Computed values

Within HSE06 on r2SCAN geometries, an O atom (bonded to 2 Ga and 1 Zn; 3.69 Å from the defect) at interstitial H (charge +1; as a hydroxyl; nearest metals Ga at 2.3 Å, Ga at 2.4 Å, Ga at 2.6 Å, Zn at 2.6 Å and Ga at 3.1 Å) in amorphous GaZnO_x (Ga/Zn = 5/1) (remark: such values missed their lab check; a learned potential made the glass) is found to have a ¹⁷O C_Q of 5.39 MHz.

Within HSE06, Al on Hf's site next to Ti on Hf's site in monoclinic HfO2 in P21/c (charge 0, spin 1/2, about C1 symmetry, nucleus: O with 1 Al at 2.10 Å, 1 Ti at 2.24 Å and 1 Hf at 2.26 Å, with the most spin) (remark: a lower, rearranged state exists) is found to have an atomic p spin population ρ_p (PAW sphere) of 0.705 electrons.

Within PBEsol ΔSCF on r2SCAN+rVV10 geometries, a surface Zr atom (bonded to 6 O, and to Cl of the adsorbate; 1.6 Å below the adsorbate-free surface's top heavy atom; one of 2 alike) beside the adsorbed product of the step O-H* + BCl3 → O-BCl2* + HCl on hydroxylated (-111) face of monoclinic-phase ZrO2 bearing 4.5 bridging OH groups per square nanometer (surface coverage 0.75 nm⁻²) (remark: its lab check passed, but had no case like this; the product may have lower forms; less sure for a transition metal in a compound) is found to have a Zr 3d5/2 relative binding energy (substrate line set to zero) of 0.07 eV.

Within PBEsol on r2SCAN+rVV10 geometries, a substrate-free Hf0.5Zr0.5O2 film with a thickness of 6 cation layers, cut parallel to the (010) plane of the polar Pca21 crystal (polar axis c, Hf and Zr in alternate planes, 2×1 cell, bare, doped with 1 Si for Hf per 53 Å² cell, dopants in the middle layers) (remark: not checked against measurements) is found to have a ΔE_sol (reactant α-cristobalite, product m-HfO2) of 0.693 eV per Si and a magnitude of the doping-induced change in the vacuum-level step of 0.17 eV.